DFT results

crystal & space group & case & functional & remark & result \\
\hline
2H-CuAlO2 & - & Se_Al center, 1 in 8 & HSE & - & substitution energy 11.02 eV \\
Ga2TeS & P63mc & ultrathin sheet, 4 layers & LDA & doubtful: the gap is so narrow that the bands may be crossed or inverted & calculated smallest direct gap 0.017 eV \\
Ag3Cu2 & I4/mmm & (110)-oriented surface, 5.9 Å film & r²SCAN & - & average nearest-neighbour interatomic distance 2.581 Å; slab thickness d between the centres of the outermost atoms 4.119 Å; shortest interatomic distance 2.382 Å \\
Fr5Br4I & Immm & - & GGA-PBEsol & - & m_e* 0.32 mₑ \\